Computed values

At the HSE06 hybrid DFT level, β-In2Se3 (space group R-3m) shows a calculated band gap E_g of 0.35 eV. When it is measured, the band gap is 1.31 eV (β). According to GW (G₀W₀@HSE06), CuAu-ordered In0.5Ga0.5Sb (start: HSE06) has a calculated band gap E_g of 0.49 eV. Measurements on In0.5Ga0.5Sb (alloy, F-43m) find a band gap of 0.34 eV. At the HSE06 hybrid DFT level, AgCaAsO4 (space group Pnma) shows a calculated band gap E_g of 3.42 eV. At the HSE06 hybrid DFT level, Y2GeO5 (space group C2/c) shows a calculated band gap E_g of 5.87 eV. According to an optimally tuned hybrid with spin-orbit coupling, La2CaS4 (space group I-42d) has a calculated band gap E_g of 3.42 eV. When La2CaS4 (Th3P4 type, I-43d) is measured, the band gap is 2.7 eV (powder). At the DD-r2SCANH with spin-orbit coupling level, double perovskite Ca3TeO6 shows a calculated band gap E_g of 7.10 eV. According to r2SCAN meta-GGA, Ba3Np2O7 (space group I4/mmm) has a calculated band gap E_g of 1.23 eV. According to HSE06 hybrid DFT, SbAsSe3 (space group Pnma) has a calculated band gap E_g of 1.55 eV.